Task: estimate the spin-polarised G₀W₀@HSE06 result for AgCoF₃ (R-3c, rhombohedral) (start: HSE06).
Answer: height of the lowest empty d state above the conduction band bottom from one-shot GW on top of HSE06 3.04 eV

Task: estimate the r²SCAN result for cubic cobalt zirconium hexafluoride (Fm-3m, cubic).
Answer: max. atomic moment 2.63 Bohr magnetons, magnetization 0.00 T and energy by which FM order is favored over the best competing order -2 meV per magnetic atom

Task: estimate the the learned potential PET-MAD, at its own relaxed structure and not DFT's result for K₃LuTeO₆ (P312, trigonal).
Answer: MLIP-relaxed volume 15.94 Å^3/atom, MLFF-predicted E_form after MLFF relaxation -1.965 eV atom⁻¹ and ΔE_MLIP vs. competing phases (all phases MLIP-relaxed) 143 meV per atom

Q: What does r²SCAN+U+rVV10 give for CsCrWCl6 (Cm)?
A: The theoretical band-gap energy is 1.6 eV.

Q: What does r²SCAN give for Li2RhIn2 (R-3m)?
A: The cell volume per atom is 17 Å^3/atom.

Task: estimate the HSEsol result for Zn3Al2Te6 (R3).
Answer: theoretical band-gap energy 2.4 eV

Task: estimate the r²SCAN+U result for KMo₂F₇ (I4/mmm, tetragonal).
Answer: max. atomic moment 1.57 Bohr magnetons, magnetization 0.00 T and energy by which FM order is favored over the best competing order -8 meV per magnetic atom

Q: What does r²SCAN+rVV10 give for Gd(OH)3 (P63/m)?
A: The ρ is 5.60 g cm⁻³, the energy above the lowest-energy combination of other phases is -37 meV per atom and the cohesive energy (E_coh) is 4.95 eV atom⁻¹.
In experiments on it, the density is 5.56 g/cm³.

Task: estimate the r²SCANh result for SrHfO3 (Pnma).
Answer: cell volume per atom 14 Å^3/atom

Task: estimate the PBE result for Sr₃Al₂Sn₂ (Immm, orthorhombic).
Answer: ρ 4.09 g cm⁻³, energy above the lowest-energy combination of other phases -10 meV per atom, cohesive energy (E_coh) 3.09 eV atom⁻¹ and density of states at the Fermi energy 0.30 per eV per atom

Q: What does r²SCAN+D4 give for (SBr2)(POBr3) (P21/m)?
A: The theoretical band-gap energy is 1.5 eV.

Task: estimate the r²SCAN+rVV10 result for CaGeO2(OH)2 (Cc).
Answer: formation energy from the elements -2.0 eV atom⁻¹

Task: estimate the r²SCAN result for NpF4 (Pm-3m) (remark: the magnetic order is undecided).
Answer: magnetic moment 0.2 μB per atom

Task: estimate the r²SCAN result for WOs₃ (P6₃/mmc, hexagonal).
Answer: shear modulus 231 GPa and modulus of elasticity 580 GPa

Q: What does HSE06 give for CsAcMo₂O₈ (P-3m1, trigonal)?
A: The cell volume per atom is 23 Å^3/atom.

Task: estimate the r²SCAN result for Rb₂Ti₄O₉ (rubidium tetratitanate) (P-1, triclinic) (without spin polarization).
Answer: cell volume per atom 17 Å^3/atom

Task: estimate the r²SCAN result for CsAlGeSi₄ (I-4m2, tetragonal).
Answer: bulk modulus K 60 GPa

Q: What does r²SCAN give for monoclinic yttrium sesquioxide (C2/m, monoclinic)?
A: The ρ is 5.45 g cm⁻³ and the cohesive energy (E_coh) is 7.19 eV atom⁻¹.
Experimentally, it has a density of 5.41 g/cm³ (monoclinic, theoretical (X-ray) density). Experimentally, Y2O3 (Ia-3) has a cohesive energy of 7.257 eV per atom (heats of formation).

Task: estimate the PBEsol, at 300 K with vibrations result for RbLiCd3S4 (R3m).
Answer: finite-temperature volume V at 300 K (DFT-PBEsol, vibrations included) 24.50 Å^3/atom

Task: estimate the HSE06 result for Cs₃P₇ (R32, rhombohedral).
Answer: theoretical direct band gap 2.32 eV

Q: What does r²SCAN give for LiRuO2 (Fd-3m) (no spin)?
A: The ρ is 6.43 g cm⁻³, the cohesive energy (E_coh) is 4.75 eV atom⁻¹ and the density of states at the Fermi energy is 1.106 per eV per atom.

Q: What does r²SCAN+rVV10 give for CsBeVS4 (I-4)?
A: The cell volume per atom is 25 Å^3/atom.

Q: What does r²SCAN give for CdGaAlTe₄ (I-4, tetragonal)?
A: The formation energy from the elements is -0.5 eV atom⁻¹.

Q: What does PBE give for Cr₄MnCoC₂ (Pmn2₁, orthorhombic)?
A: The cell volume per atom is 10 Å^3/atom.